Simulation summary

| Formula | Space group | Functional | Remark | Energy of mixing from MgCdGe2As4 and MgCdGe2Bi4 in the I-4 structure [meV/atom] |
|---|---|---|---|---|
| MgCdGe2Bi2As2 | C2 | optB88-vdW | doubtful: it includes the strain energy of another functional's geometry | 28.40 |